Computed values

| Crystal | System | Functional | Remark | Result |
|---|---|---|---|---|
| gaseous Ta(NEt)F3 | name: (ethylimido)trifluorotantalum | binary-encounter-Bethe (BEB) theory on Hartree-Fock orbitals with an ωB97M-V threshold | not checked against measurements; Hartree-Fock's electronic state may differ from DFT's | total ionisation cross section σ_ion for 70 eV electrons 13.0 Å²; total ionisation cross section σ_ion for 100 eV electrons 13.3 Å²; total ionisation cross section σ_ion for 200 eV electrons 11.4 Å²; total ionisation cross section σ_ion for 500 eV electrons 7.18 Å²; total ionisation cross section σ_ion for 1000 eV electrons 4.48 Å² |
| N2H4 adsorption on Si0.5Ge0.5(100), each dimer OH-terminated at Si and H-terminated at Ge, in an alternating (zigzag) arrangement along the row | adsorbed without dissociation, 0.82/nm² | ωB97M-V//r2SCAN+rVV10 | not checked against measurements; one random arrangement of the alloy | adsorption energy E_ads (negative = exothermic) -0.71 eV |